Computed values

formula	space group	system	method	remark	energy relative to the P-1 order with 46% unlike pairs [meV/atom]
Au₃AgO₄	P-1	ordered P-1 structure with 57% unlike-atom pairs	LDA	doubtful: it includes the strain energy of another functional's geometry	-8.719